compound, system, functional, result
aqueous [Co(C3H4N2)(H2O)5]³⁺, "octahedral, singlet, ligand bound by 1 ring N, protonated at ring N; ligand, in any protonation state: pyrazole", ωB97M-V/SMD//B3LYP-D4 with no outer waters, Co–ligand Wiberg bond order (ring N donor) 0.47; lowest Co–OH2 Wiberg bond index 0.30; highest Wiberg bond index (WBI) between Co and a coordinated water molecule 0.36
aqueous [Co(C3H4N2)(OH)(H2O)4]⁺, "octahedral, quartet, ligand bound by 1 ring N, protonated at ring N; ligand, in any protonation state: pyrazole", ωB97M-V/SMD//B3LYP-D4 with no outer waters, Co–ligand Wiberg bond order (ring N donor) 0.20; Wiberg bond index (WBI) between Co and the hydroxo ligand 0.32; lowest Co–OH2 Wiberg bond index 0.13; highest Wiberg bond index (WBI) between Co and a coordinated water molecule 0.14